Computed values

[r²SCAN] amorphous InGaZnO4 (cooled at 270 K/ps), O atom (neighbours Ga at 1.89 Å (which has 4 O), In at 2.15 Å (6 O), In at 2.30 Å (5 O), In at 2.37 Å (4 O); 2.45 Å from the defect) at interstitial H (charge -1; as H on metal; nearest metals In at 1.9 Å, In at 1.9 Å, Zn at 2.9 Å, Ga at 3.1 Å and Zn at 3.7 Å) (remark: such values missed their lab check; a learned potential made the glass; usually not the lowest form at this charge): C_Q(¹⁷O) = -1.65 MHz, quadrupolar asymmetry = 0.79